Computed values

## Pd3In (Pm-3m)
WC results
remark: without LO-TO splitting
highest zone-center phonon frequency: 205 cm-1

## strontium orthogermanate (I4/mmm, #139)
r2SCAN results
remark: without LO-TO splitting
highest zone-center phonon frequency: 618 cm-1

## ordered SrS$_{0.2}$Se$_{0.8}$ (I4/mmm, #139)
MACE-MPA-0 (machine-learned potential) results
remark: without LO-TO splitting
highest zone-center phonon frequency: 212 cm-1

## PdAuAgIn (I-4m2)
HISS results
remark: without LO-TO splitting
highest zone-center phonon frequency: 163 cm-1